With r2SCAN, we obtain for AgZn₂Al₂ [R-3m] an imaginary part of the interband dielectric function at 3 eV of 9.5 and an imaginary part of the interband dielectric function at 5 eV of 2.0.
With r2SCAN, we obtain for Sr2SnN2 [Cmce] an imaginary part of the interband dielectric function at 0.5 eV of 7.6, an imaginary part of the interband dielectric function at 0.75 eV of 1.8, an imaginary part of the interband dielectric function at 1 eV of 0.75, an imaginary part of the interband dielectric function at 1.25 eV of 1.3, an imaginary part of the interband dielectric function at 1.5 eV of 1.6 and an imaginary part of the interband dielectric function at 2 eV of 1.8.
With r2SCAN, we obtain for CaY₄S₆ [Cmcm] an imaginary part of the interband dielectric function at 3 eV of 0.72 and an imaginary part of the interband dielectric function at 5 eV of 7.0.
With r2SCAN, we obtain for V₆RhSn [Pm-3] an imaginary part of the interband dielectric function at 3 eV of 17 and an imaginary part of the interband dielectric function at 5 eV of 9.7.
With r2SCAN, we obtain for Sc4RhPt5 [C2/m] an imaginary part of the interband dielectric function at 3 eV of 13 and an imaginary part of the interband dielectric function at 5 eV of 13.
Calculations on TiPd6Au2 [C2/m] with r2SCAN yield an imaginary part of the interband dielectric function at 0.5 eV of 91, an imaginary part of the interband dielectric function at 0.75 eV of 63, an imaginary part of the interband dielectric function at 1 eV of 55, an imaginary part of the interband dielectric function at 1.25 eV of 47, an imaginary part of the interband dielectric function at 1.5 eV of 44 and an imaginary part of the interband dielectric function at 2 eV of 28.
Calculations on Sr₂MgAg₃Sb₄ [P-4m2] with r2SCAN+rVV10 yield an imaginary part of the interband dielectric function at 3 eV of 17 and an imaginary part of the interband dielectric function at 5 eV of 6.4.
With r2SCAN, we obtain for MgFeGe [P4/nmm] an imaginary part of the interband dielectric function at 0.5 eV of 27, an imaginary part of the interband dielectric function at 0.75 eV of 20, an imaginary part of the interband dielectric function at 1 eV of 20, an imaginary part of the interband dielectric function at 1.25 eV of 24, an imaginary part of the interband dielectric function at 1.5 eV of 20 and an imaginary part of the interband dielectric function at 2 eV of 11.